DFT results

According to PBEsol + spin-orbit coupling, Ta₄NbW [P4/mmm] has a plasma energy ħω_p of 7.1 eV, a root-mean-square Fermi velocity of 0.55 ×10⁶ m/s, a D(EF) including both spins of 1.08 per eV per atom, an electron-phonon coupling strength of 0.68, an electron-phonon coupling parameter for transport of 0.64 and a λtr-weighted median phonon energy of 15 meV.

At the r2SCAN level, LaRh₂O₆ [P-31m] (at T = 300 K) shows a lattice thermal conductivity (κl) along [100] of 6.6 W m⁻¹ K⁻¹, a κph ∥ b of 6.6 W m⁻¹ K⁻¹ and a c-axis lattice thermal conductivity of 4.4 W m⁻¹ K⁻¹.